DFT results

With PBEsol on r2SCAN geometries, we obtain for Ca migration by the vacancy mechanism in Ti5Si3 (P63/mcm) (on Ti's site, paired with a vacancy of Ti) (remark: not checked against measurements; an upper bound; activation energies built on it missed their lab check) a migration energy along [001] of 2.79 eV, an upper bound on the migration barrier for three-dimensional diffusion of 3.89 eV and a highest saddle-point energy for solute jumps, relative to the most stable solute–vacancy pair of 1.16 eV. With r2SCAN ΔSCF on r2SCAN+rVV10 geometries, we obtain for a surface O atom (bonded to 4 Zn; 1.7 Å below the adsorbate-free surface's top heavy atom) beside reacted XeF2 (split into FXe (on O) and F (on Zn)) on wurtzite ZnO(10-10) fluorinated to 11.9 F/nm² (surface coverage 0.75 nm⁻²) (remark: its lab check passed, but had no case like this; the surface is metastable, as it has a lower form; other products may be lower) an EB(O 1s) (adsorbate-free surface E_vac = 0, calibrated to one experimental line) of 537.09 eV, a XPS chemical shift of O 1s from the substrate component of -0.09 eV, an initial-state part of BE(O 1s) − BE(substrate O 1s) of -0.21 eV and an O 1s final-state shift vs. the substrate line of 0.12 eV. Calculations on the (Ta_Hf + H_i) complex in ferroelectric orthorhombic HfO2 (charge state -1, total spin 1/2, approximate point group C1) with r2SCAN on HSE06 geometries (remark: the electron may be partly the host's own) yield a total hydrogen spin population of 0.05 electrons, a total hafnium spin population of 0.08 electrons, a total oxygen spin population of 0.23 electrons and a total tantalum spin population of 0.65 electrons. Calculations on SiMe3Cl adsorbed on α-quartz SiO2(10-10) with 7.6 vicinal silanols per nm² (coverage 0.76 per nm², intact) with ωB97M-V//r2SCAN+rVV10 (remark: the same calculation in r2SCAN+rVV10 missed its lab check) yield an adsorbate binding energy Eb (more negative = stronger binding) of -0.47 eV. With HSE06, we obtain for P-doped wurtzite GaN (2.08% anion substitution) (Ga48PN47 cell at its equilibrium lattice parameters) (remark: not checked against measurements) a low-frequency dielectric constant for E ⊥ c, clamped cell of 9.41 and a c-axis static dielectric constant, strain-clamped of 10.46. With optB88-vdW//rev-vdW-DF2, we obtain for the reaction AlH* → Al* + H* on Al/Ru-terminated RuAl(110) (remark: this method puts whole depositions too far uphill) a reaction energy at infinite separation of the adsorbed species of -0.23 eV. Calculations on H at an interstitial site in amorphous In-Ga oxide (In:Ga = 1:2 at. ratio) (number of atoms: 180, sample index: 8, Fermi level: CBM, reference: ½H2) with HISS (remark: a learned potential made the glass; not checked against measurements; includes a lasting rearrangement of the glass) yield a most-stable-site formation energy (charge -1, OH plus two adjacent trapped electrons) of -0.35 eV. With HSE06, we obtain for a P_i center in rhombohedral LaAlO3 (R-3c, No. 167) (remark: a lower state may be missing; r2SCAN misplaces the host's 4f levels; an unsure finite-size correction; the host's gap may be too narrow; this method missed its lab check) a charge-state transition level (5+/3+) referenced to the VBM of 2.14 eV and a charge-state transition level (5+/3+) under the CBM of 3.34 eV. Calculations on Gd-doped polar orthorhombic HfO2 (Pca2₁) with Gd on 6.25% of cation sites and charge-compensating vacancies on 1.56% of O sites (film orientation (001), biaxial strain 0%, one Hf30Gd2O63 SQS, switching path: uniform, via tetragonal) with LDA (remark: not checked against measurements) yield a switching barrier Eb of 65.3 meV per formula unit, an energy difference between the reversed and initial states at fixed dopant positions of 21.4 meV per formula unit and a Psp (half the switching charge along c) of 51.5 μC cm⁻². Calculations on a surface O atom (bonded to Si, and to Al of the adsorbate; 0.1 Å below the adsorbate-free surface's top heavy atom) beside reacted Al(NMe2)3 (turned into C6H19AlN3 (with H from the slab, on O)) on Si(100)-(2×1), with one OH and one H on each dimer, and every OH on the same side of the row (coverage 0.85 per nm²) with PBEsol ΔSCF on r2SCAN+rVV10 geometries (remark: its lab check passed, but had no case like this; the surface is metastable, as it has a lower form; other products may be lower) yield an EB(O 1s) (adsorbate-free surface E_vac = 0, calibrated to one experimental line) of 535.02 eV. With r2SCAN+rVV10 on rev-vdW-DF2 geometries, we obtain for an ordered monolayer of the phosphonic acid C18H39O3P (R-PO(OH)2 → RPO3* + H2, R = octadecyl) on Ru(0001) (clean surface) (remark: this kind of calculation missed its lab check) a surface density that minimises the energy per adsorbed molecule (3.17, 3.97 and 4.54 compared) of 4.54 molecules/nm². Calculations on a freestanding 5.08 nm thick membrane with (100) surface orientation, made of TiN (Fm-3m, No. 225) (thickness of 24 atomic planes) with r²SCAN yield a relaxed interlayer distance between layers 1 and 2 from the top of 2.091 Å, a relaxed interlayer distance between layers 2 and 3 from the top of 2.117 Å and a relaxed interlayer distance between layers 3 and 4 from the top of 2.127 Å.